crystal, system, method, remark, adsorption energy difference from the bare surface (positive if weaker) [eV]
Mo(PF₃)₆ adsorbed on I-precovered Mo(110) with 3.4 I atoms per nm², surface cell area 1.75 nm², optB88-vdW//rev-vdW-DF2, the same calculation in rev-vdW-DF2 missed its lab check on clean surfaces; a ligand is bound by another atom than usual; it binds differently on the clean surface, -0.42